Fe₇Si₄O₁₆(10-1) in P2₁/c by r2SCAN meta-GGA → surface energy γ 0.8 J m⁻²
AsS₂(001) in C2/m by r²SCAN+rVV10 → surface energy γ 0.2 J m⁻²
Tb₆FeBi₂ in P-62m by r²SCAN+rVV10 → formation energy from the elements -0.5 eV per atom
FeSc₂₄Se₂₃S₂₄ in P1 by r2SCAN meta-GGA → largest local moment 3.13 Bohr magnetons, saturation magnetic polarisation J_s 0.00 T, energy advantage of parallel spin alignment over the best alternative arrangement -3 meV per magnetic atom